a-In–Ga–Zn–O with cation ratio In:Ga:Zn = 2:3:1, O vacancy holding one H (charge 0; as H on metal; the missing O was bonded to 2 In, 1 Ga and 1 Zn; nearest metals In at 2.0 Å, Zn at 2.2 Å, Ga at 2.4 Å, In at 2.9 Å and Ga at 3.5 Å); LAK on r2SCAN geometries (remark: not checked against measurements; a learned potential made the glass; it may ionize in a larger cell; this form is never the stable one in HSE06); rms width of the whole ESR spectrum from In, Ga and H hyperfine coupling: 95.2 mT; second-moment width √M2 of the full In, Ga and H ESR hyperfine envelope omitting the nucleus with the largest share of M2: 65.3 mT; participation ratio (PR) of the spin density as a fraction of a roughly 170-atom cell: 0.039
a-In–Ga–Zn–O with cation ratio In:Ga:Zn = 1:1:2, O vacancy holding one H (charge 0; as H on metal; the missing O was bonded to 3 In and 1 Zn; nearest metals Zn at 1.9 Å, In at 2.0 Å, In at 2.3 Å, In at 2.6 Å and Zn at 3.7 Å); HSE06 on r2SCAN geometries (remark: not checked against measurements; a learned potential made the glass; it may ionize in a larger cell; this form is never the stable one in HSE06); rms width of the whole ESR spectrum from In, Ga and H hyperfine coupling: 571.2 mT; second-moment width √M2 of the full In, Ga and H ESR hyperfine envelope omitting the nucleus with the largest share of M2: 129.9 mT; participation ratio (PR) of the spin density as a fraction of a roughly 160-atom cell: 0.040
a-InGaZnO4 at a low density of 5.24 g/cm³, O vacancy holding one H (charge 0; as H on metal; the missing O was bonded to 1 In, 1 Ga and 1 Zn; nearest metals In at 1.5 Å, Ga at 1.8 Å, Zn at 2.2 Å, Zn at 3.4 Å and Zn at 3.5 Å); r2SCAN (remark: not checked against measurements; a learned potential made the glass; this form is never the stable one in HSE06); rms width of the whole ESR spectrum from In, Ga and H hyperfine coupling: 97.2 mT; second-moment width √M2 of the full In, Ga and H ESR hyperfine envelope omitting the nucleus with the largest share of M2: 60.6 mT; participation ratio (PR) of the spin density as a fraction of a roughly 170-atom cell: 0.049
a-In–Ga–Zn–O with cation ratio In:Ga:Zn = 5:1:6, O vacancy with one H 4.0 Å away (charge 0; as H on metal; the missing O was bonded to 4 Zn; the metals nearest to the vacant site are Zn at 1.7 Å, Zn at 1.9 Å, Zn at 2.0 Å, In at 2.5 Å and Zn at 3.2 Å); HSE06 on r2SCAN geometries (remark: not checked against measurements; a learned potential made the glass; it may ionize in a larger cell; this form is never the stable one in HSE06); rms width of the whole ESR spectrum from In, Ga and H hyperfine coupling: 21.4 mT; second-moment width √M2 of the full In, Ga and H ESR hyperfine envelope omitting the nucleus with the largest share of M2: 15.0 mT; participation ratio (PR) of the spin density as a fraction of a roughly 160-atom cell: 0.068
a-In–Ga–Zn–O with cation ratio In:Ga:Zn = 1:3:2, O vacancy holding one H (charge 0; with one electron trapped on metals); LAK on r2SCAN geometries (remark: not checked against measurements; a learned potential made the glass; such forms are almost never the stable ones; some sites may ionize in a larger cell; some sites have a separate and much higher structure than the next lower charge's); rms width of the whole ESR spectrum from In, Ga and H hyperfine splittings (mean of 23 sites): 174.6 mT; lowest root-mean-square width of the overall ESR hyperfine envelope from In, Ga and H nuclei among 23 sites: 24.6 mT; total In, Ga and H hyperfine broadening of the ESR signal (1σ), highest of 23 sites: 694.5 mT; site-to-site scatter (1σ, 23 sites) in the standard deviation of the entire EPR pattern arising from In, Ga and H hyperfine interactions: 164.9 mT
amorphous In-Ga-Zn oxide (In:Ga:Zn = 4:1:1), O vacancy (charge +1); HSE06 on r2SCAN geometries (remark: not checked against measurements; a learned potential made the glass; such forms are almost never the stable ones; most sites may ionize in a larger cell; some sites aren't minima in HSE06); rms width of the whole ESR spectrum from In, Ga and H hyperfine splittings (mean of 12 sites): 250.2 mT; lowest root-mean-square width of the overall ESR hyperfine envelope from In, Ga and H nuclei among 12 sites: 48.9 mT; total In, Ga and H hyperfine broadening of the ESR signal (1σ), highest of 12 sites: 662.0 mT; site-to-site scatter (1σ, 12 sites) in the standard deviation of the entire EPR pattern arising from In, Ga and H hyperfine interactions: 168.1 mT
a-In–Ga–Zn–O with cation ratio In:Ga:Zn = 1:4:1, O vacancy (charge +1; the missing O was bonded to 3 Ga; nearest metals Ga at 1.8 Å, Ga at 2.1 Å, Ga at 3.0 Å, Zn at 3.1 Å and Ga at 3.5 Å); r2SCAN (remark: not checked against measurements; a learned potential made the glass; this form is never the stable one in HSE06); rms width of the whole ESR spectrum from In, Ga and H hyperfine coupling: 104.4 mT; second-moment width √M2 of the full In, Ga and H ESR hyperfine envelope omitting the nucleus with the largest share of M2: 38.6 mT; participation ratio (PR) of the spin density as a fraction of a roughly 170-atom cell: 0.032
amorphous Ga-Zn oxide (Ga:Zn = 1:2), O vacancy (charge +1); HSE06 on r2SCAN geometries (remark: not checked against measurements; a learned potential made the glass; such forms are almost never the stable ones; some sites may ionize in a larger cell; some sites aren't minima in HSE06); rms width of the whole ESR spectrum from In, Ga and H hyperfine splittings (mean of 29 sites): 53.6 mT; lowest root-mean-square width of the overall ESR hyperfine envelope from In, Ga and H nuclei among 29 sites: 1.0 mT; total In, Ga and H hyperfine broadening of the ESR signal (1σ), highest of 29 sites: 151.0 mT; site-to-site scatter (1σ, 29 sites) in the standard deviation of the entire EPR pattern arising from In, Ga and H hyperfine interactions: 37.8 mT